First-principles data

Formula; Case; Functional; Remark; Net Ru growth per cycle (300 °C) [atoms/nm²]
thermal ALD of Ru on Ru(0001) from Ru(cymene)(tmm), then CH3CH2I, then H2; doses: 10 Pa for 2 s then 100 Pa for 10 s then 100 Pa for 10 s, with 5 s purges, cymene: p-cymene, tmm: trimethylenemethane; a mean-field microkinetic model on r2SCAN+rVV10//rev-vdW-DF2 (worse than guessing on published processes); "this model missed its lab check; the model has no sink for the precursor's carbon, so any that stays limits growth; self-limited growth, with solid C favoured"; 0.41